Calculated properties

When CF2 on TiN(111) capped by 1 ML F in the N lattice sites of the next layer (adsorbed as the whole molecule, 1.08 per square nanometre) is calculated with rev-vdW-DF2 (remark: not checked against measurements; an idealized termination; a bond of the surface opens), the adsorption energy (negative if bound) is -0.01 eV.
We ran rev-vdW-DF2 on N2 adsorbed on a Ru(0001) slab already carrying 3.1 Me-amd per nm² (1.59 nm² cell, Me-amd: N,N'-dimethylacetamidinate) (remark: this method missed its lab check on clean surfaces) and found that its adsorption energy E_ads (negative = bound) is -0.79 eV.